First-principles data

Crystal	Space group	System	Functional	Remark	Result
Sc3Ir2In3	No. 189	-	r2SCAN meta-GGA	-	N(E) within ~0.2 eV of E_F 0.695 states/eV per atom
Mo5Pt4	No. 139	(110) face, d_slab = 17.7 Å	r²SCAN+SOC	-	N(E) within ~0.2 eV of E_F 0.859 states/eV per atom
PdZrAs2	No. 129	(100) face, d_slab = 3.9 Å	optB88-vdW	doubtful	N(E) within ~0.2 eV of E_F 0.371 states/eV per atom
HfNbSn2S8	No. 6	nanosheet, 2-layer slab	HSE06+D3(BJ)	-	N(E) within ~0.2 eV of E_F 0.309 states/eV per atom
GdFe2B2	I4/mmm	(101) surface, 6.7 Å film	HSEsol	-	N(E) within ~0.2 eV of E_F 0.165 states/eV per atom; spin polarization around the Fermi energy 87.26 %; largest local magnetic moment (spin contribution) 6.950 μB
Nb2V2C3	C2/m	(001) surface, 5.0 Å film	SOGGA	-	N(E) within ~0.2 eV of E_F 0.736 states/eV per atom
Pd2Te3	No. 166	(11-20) face, d_slab = 8.2 Å	DFT (PBEsol)	-	N(E) within ~0.2 eV of E_F 0.481 states/eV per atom
CV2	Pbcn	(001) surface, 7.5 Å film	r²SCAN+D3(BJ)	-	N(E) within ~0.2 eV of E_F 0.548 states/eV per atom
Ni3Sn	P63/mmc	(0001) surface, 4.2 Å film	r2SCAN meta-GGA	-	N(E) within ~0.2 eV of E_F 1.560 states/eV per atom
Pd8SnAs2	No. 2	(100) face, d_slab = 13.4 Å	r2SCAN meta-GGA	-	N(E) within ~0.2 eV of E_F 0.412 states/eV per atom
YNi2CuGa4	No. 166	(10-10) face, d_slab = 3.5 Å	DFT (PBEsol)	-	N(E) within ~0.2 eV of E_F 0.754 states/eV per atom
RhCu2	P-3m1	(0001) surface, 18.8 Å film	DFT (PBEsol)	-	N(E) within ~0.2 eV of E_F 0.869 states/eV per atom
SrLaAg2Ge2	No. 164	(11-20) face, d_slab = 4.5 Å	DFT (PBEsol)	doubtful	N(E) within ~0.2 eV of E_F 0.792 states/eV per atom
orthorhombic Cu2GeSe3	No. 44	(010) face, d_slab = 5.8 Å	DFT (PBEsol)	-	N(E) within ~0.2 eV of E_F 0.256 states/eV per atom
TiPt2Al	-	(110) surface slab, approximately 8 Å thick, with Sn on the outermost Al sites	r2SCAN meta-GGA	-	N(E) within ~0.2 eV of E_F 0.761 states/eV per atom
Ti2CuAl3	No. 194	(10-10) face, d_slab = 13.3 Å	r²SCAN+D3(BJ)	-	N(E) within ~0.2 eV of E_F 0.548 states/eV per atom; spin polarization around the Fermi energy -26.22 %; largest local magnetic moment (spin contribution) 0.866 μB
Hf2TiAl3	P63/mmc	(10-10) surface, 4.6 Å film	DFT (PBEsol)	-	N(E) within ~0.2 eV of E_F 1.114 states/eV per atom
Ru2RhPt	No. 99	(110) face, d_slab = 7.6 Å	WC	-	N(E) within ~0.2 eV of E_F 1.305 states/eV per atom
BaCuZn2	No. 166	(11-20) face, d_slab = 4.3 Å	DFT (PBEsol)	-	N(E) within ~0.2 eV of E_F 0.789 states/eV per atom
Zr2CrN3	No. 71	-	HSE06 hybrid DFT	-	N(E) within ~0.2 eV of E_F 0.201 states/eV per atom; spin polarization around the Fermi energy -5.48 %; largest local magnetic moment (spin contribution) 2.955 μB
NbNi2	Cmcm	-	HSE06 hybrid DFT	-	N(E) within ~0.2 eV of E_F 0.365 states/eV per atom
MgPdGa	P-62m	-	r2SCAN meta-GGA	-	N(E) within ~0.2 eV of E_F 0.325 states/eV per atom
CaAgGe2	No. 11	(010) face, d_slab = 4.2 Å	DFT-LDA	-	N(E) within ~0.2 eV of E_F 0.763 states/eV per atom
VNi	-	(110) surface slab, around 9 Å thick, {100} surface in the parent cubic setting, substitutional Pd on the outermost Ni sites	r2SCAN meta-GGA	-	N(E) within ~0.2 eV of E_F 1.310 states/eV per atom
NdScGe	No. 139	(001) face, d_slab = 7.9 Å	PBEsol+SOC	-	N(E) within ~0.2 eV of E_F 2.900 states/eV per atom; largest local magnetic moment (spin contribution) 3.197 μB; maximum absolute m_orb over all atomic sites 2.869 μB
NbNiCuAl	F-43m	(110) surface, 8.5 Å film	r²SCAN+rVV10	-	N(E) within ~0.2 eV of E_F 0.501 states/eV per atom
Rh2Co	-	(0001) surface slab, around 13 Å thick, {111} surface in the parent cubic setting, substitutional Ru on the outermost Rh sites	MS-PBEl	-	N(E) within ~0.2 eV of E_F 1.201 states/eV per atom; spin polarization around the Fermi energy -18.50 %; largest local magnetic moment (spin contribution) 1.879 μB
W2MoSiC4	No. 156	-	DFT (PBEsol)	-	N(E) within ~0.2 eV of E_F 0.472 states/eV per atom; isotropic shear modulus μ (Hill approximation) 58.41 GPa; aggregate Young's modulus Y (VRH) 162.3 GPa; elastic tensor component C11 321.3 GPa; elastic tensor component C12 181.1 GPa; elastic tensor component C13 194.0 GPa
Hf2ZrCN2	No. 71	(010) face, d_slab = 11.4 Å	optPBE-vdW	-	N(E) within ~0.2 eV of E_F 0.297 states/eV per atom
Tb2Ni2Sn	No. 127	(100) face, d_slab = 7.2 Å	DFT (PBEsol)	-	N(E) within ~0.2 eV of E_F 3.519 states/eV per atom; spin polarization around the Fermi energy -78.41 %; largest local magnetic moment (spin contribution) 5.920 μB
Pt2In3	-	(0001) film, about 11 Å thick, with Ga for the outermost In	OFR2	-	N(E) within ~0.2 eV of E_F 0.335 states/eV per atom
MgHf2Ni2	-	(100) film, about 7 Å thick (on the ordered crystal's own axes), with Zr for the outermost Hf	HISS	-	N(E) within ~0.2 eV of E_F 0.558 states/eV per atom